compound & system & theory & remark & result \\
\hline
the reaction MoO(OH)Br2* → MoO2Br2* + H* on Mo(111) & - & harmonic transition-state theory on optB88-vdW//rev-vdW-DF2 & the same calculation in rev-vdW-DF2 missed its lab check on barriers; only an estimate, as no saddle converged & log10 k_fwd (s⁻¹) at 200 °C 8.0; log10 k_fwd (s⁻¹) at 300 °C 8.9; log10 k_fwd (s⁻¹) at 400 °C 9.5; lg(k_rev/s⁻¹) at 300 °C, site-normalised, unit coverages 0.0 \\
the reaction Si2* → 2 Si* on Si-terminated CoSi2(111) & - & harmonic transition-state theory on r2SCAN+rVV10//rev-vdW-DF2 & the same calculation in rev-vdW-DF2 missed its lab check on barriers & log10 k_fwd (s⁻¹) at 200 °C 9.7; log10 k_fwd (s⁻¹) at 300 °C 10.2; log10 k_fwd (s⁻¹) at 400 °C 10.6; lg(k_rev/s⁻¹) at 300 °C, site-normalised, unit coverages 6.3 \\
Al(iPr-amd)(CH3)2* → Al(CH3)2* + iPr-amd* on Al/Co-terminated CoAl(110) & iPr-amd: N,N'-diisopropylacetamidinate & harmonic transition-state theory on optB88-vdW//rev-vdW-DF2 & the same calculation in rev-vdW-DF2 missed its lab check on barriers & log10 k_fwd (s⁻¹) at 200 °C 12.3; log10 k_fwd (s⁻¹) at 300 °C 12.5; log10 k_fwd (s⁻¹) at 400 °C 12.7; lg(k_rev/s⁻¹) at 300 °C, site-normalised, unit coverages 9.8; log10 of the fraction of gas-phase collisions with the surface that lead to reaction at 300 °C 0.0 \\
dissociation of adsorbed BH2F into adsorbed BH2 and F on Rh(211) & - & harmonic transition-state theory on rev-vdW-DF2 & this method missed its lab check on barriers; only an estimate, as no saddle converged & log10 k_fwd (s⁻¹) at 200 °C -9.4; log10 k_fwd (s⁻¹) at 300 °C -5.5; log10 k_fwd (s⁻¹) at 400 °C -2.7; lg(k_rev/s⁻¹) at 300 °C, site-normalised, unit coverages -1.5; log10 of the fraction of gas-phase collisions with the surface that lead to reaction at 300 °C -3.3 \\
Cl transfer from adsorbed SiHCl2 to the Mo/Si-terminated tetragonal MoSi2(110) surface to give SiHCl* and Cl* & - & harmonic transition-state theory on RPBE//rev-vdW-DF2 & - & log10 k_fwd (s⁻¹) at 200 °C 13.0; log10 k_fwd (s⁻¹) at 300 °C 13.1; log10 k_fwd (s⁻¹) at 400 °C 13.1; lg(k_rev/s⁻¹) at 300 °C, site-normalised, unit coverages 7.7 \\
reaction Ir(MeCp)(chd)* → Ir(chd)* + (MeCp)* on Ir(111) precovered with 3.7 NH per nm² & 1.61 nm² cell, chd: 1,3-cyclohexadiene & harmonic transition-state theory on rev-vdW-DF2 & this method missed its lab check on clean surfaces' barriers; the search may have missed a lower arrangement of the layer; DFT didn't follow the whole path; may be too fast, as any rise to the separated fragments isn't counted & log10 k_fwd (s⁻¹) at 200 °C 2.5; log10 k_fwd (s⁻¹) at 300 °C 4.3; log10 k_fwd (s⁻¹) at 400 °C 5.6 \\
the reaction CH3Cl* → CH3* + Cl* on Ru(0001) & - & harmonic transition-state theory on rev-vdW-DF2 & this method missed its lab check on barriers & log10 k_fwd (s⁻¹) at 200 °C 7.1; log10 k_fwd (s⁻¹) at 300 °C 8.1; log10 k_fwd (s⁻¹) at 400 °C 8.8; lg(k_rev/s⁻¹) at 300 °C, site-normalised, unit coverages -8.7; log10 of the fraction of gas-phase collisions with the surface that lead to reaction at 300 °C -1.7 \\
reaction Ir(acac)* → Ir(CH3C(O)CHC(CH2)O)* + H* on Si-terminated IrSi(011) (axes b < a < c) & acac: acetylacetonate & harmonic transition-state theory on r2SCAN+rVV10//rev-vdW-DF2 & the same calculation in rev-vdW-DF2 missed its lab check on barriers & log10 k_fwd (s⁻¹) at 200 °C 5.8; log10 k_fwd (s⁻¹) at 300 °C 6.9; log10 k_fwd (s⁻¹) at 400 °C 7.7; lg(k_rev/s⁻¹) at 300 °C, site-normalised, unit coverages 4.9 \\
Ru(C2H4)Cl3* → RuCl3* + C2H4* on Al-terminated RuAl(100) & - & harmonic transition-state theory on optB88-vdW//rev-vdW-DF2 & the same calculation in rev-vdW-DF2 missed its lab check on barriers; the program warned about an electronic state & log10 k_fwd (s⁻¹) at 200 °C 0.0; log10 k_fwd (s⁻¹) at 300 °C 2.5; log10 k_fwd (s⁻¹) at 400 °C 4.3 \\
C2H4(a) → 2 CH2(a) over the N/Ti-terminated TiN(100) facet & - & harmonic transition-state theory on RPBE//rev-vdW-DF2 & the reactant is unbound in this method, so this means little & log10 k_fwd (s⁻¹) at 200 °C -15.2; log10 k_fwd (s⁻¹) at 300 °C -10.4; log10 k_fwd (s⁻¹) at 400 °C -7.1 \\
transfer of one H atom from adsorbed cyclo[CH2CH2CH2CH2CH2CH2] to the surface, giving cyclo[CH2CH2CH2CH2CH2CH]*, on the silicon-terminated (110) facet of Mo3Si & - & harmonic transition-state theory on RPBE//rev-vdW-DF2 & the barrier may be too low, as DFT didn't follow the whole path; the reactant is unbound in this method, so this means little & log10 k_fwd (s⁻¹) at 200 °C -3.4; log10 k_fwd (s⁻¹) at 300 °C -0.7; log10 k_fwd (s⁻¹) at 400 °C 1.2 \\
SiHCH3* → CH3* + SiH* on Si-terminated TaSi2(10-12) & - & harmonic transition-state theory on RPBE//rev-vdW-DF2 & the surface itself rearranges & log10 k_fwd (s⁻¹) at 200 °C -1.0; log10 k_fwd (s⁻¹) at 300 °C 1.3; log10 k_fwd (s⁻¹) at 400 °C 3.0 \\